DFT results

[DFT (LDA)] tetragonal ScAlN2 (scandium aluminum nitride) (P-4m2): mean electron effective mass = 0.62 electron masses
[DFT (PBE)] triclinic BaSr3In4O10 (barium strontium indium oxide) (P1): mean electron effective mass = 0.28 electron masses
[DFT (r2SCAN)] orthorhombic HfGeO4 (hafnium germanate) (Cmmm): mean electron effective mass = 0.37 electron masses
[PBE+D3(BJ)] monoclinic ZrSnSSe3 (Cm), nanosheet, 2-layer slab: mean electron effective mass = 0.60 electron masses
[SCAN] monoclinic In2AlGa5As8 (indium aluminum gallium arsenide) (Cm): mean electron effective mass = 0.03 electron masses
[DFT (PBE)] tetragonal Cs2MnHF5 (I4mm) (remark: doubtful): mean electron effective mass = 5.80 electron masses
[DFT (PBE)] orthorhombic YScAl2Ga2N6 (Pmm2): mean electron effective mass = 0.34 electron masses
[DFT (LDA)] HfZrS4 (C2/m), sheet, 1 layer (remark: doubtful): mean electron effective mass = 0.44 electron masses
[r²SCAN+rVV10] triclinic TiGeSi2N4O2 (P1) (remark: doubtful): mean electron effective mass = 1.56 electron masses
[DFT (LDA)] MgCdCl4 (C2/m): mean electron effective mass = 0.41 electron masses
[DFT (PBEsol)] monoclinic Zn3GaBN4 (Cc): mean electron effective mass = 0.26 electron masses
[DFT (LDA)] rhombohedral Au3AsS3 (R3c) (remark: doubtful): mean electron effective mass = 0.29 electron masses
[rev-vdW-DF2] monoclinic H4SnN2F2 (C2/m), nanosheet, layer number N = 1: mean electron effective mass = 0.48 electron masses
[DFT (PBEsol)] monoclinic Ge2Se3S (C2): mean electron effective mass = 0.54 electron masses
[PBE+D3(BJ)] trigonal Al8As7P (P3m1): mean electron effective mass = 0.30 electron masses
[DFT (PBE)] Zn3CdS2Se2 (Fmm2): mean electron effective mass = 0.11 electron masses
[PBE+D3(BJ)] CrSiTe3 (R-3) (remark: doubtful: the gap is so narrow that the bands may be inverted): mean electron effective mass = 0.93 electron masses
[PBE+D3(BJ)] trigonal AlGa3Te2Se2 (P3m1): mean electron effective mass = 0.11 electron masses
[LAK] orthorhombic Ga2AlAsSb2 (Imm2) (remark: doubtful): mean electron effective mass = 0.08 electron masses
[DFT (PBEsol)] monoclinic SnWO5 (tin tungsten oxide) (Pm): mean electron effective mass = 0.80 electron masses
[DFT (PBE)] rhombohedral Na3LiNb4O12 (sodium lithium niobium oxide) (R3): mean electron effective mass = 1.05 electron masses
[PBE+D3(BJ)] monoclinic Sn2S3Se (Cm), nanosheet, 2-layer slab (remark: doubtful): mean electron effective mass = 0.38 electron masses
[rev-vdW-DF2] 3R-moly disulfide (R3m): mean electron effective mass = 0.67 electron masses [expt.: MoS2 (P63/mmc): electron mass 0.85 m_e (approximate, electron-doped surface layer, density of order 1e13 cm-2, ARPES)]
[RPBE] AlB2N3 (I-4m2) (remark: doubtful): mean electron effective mass = 0.43 electron masses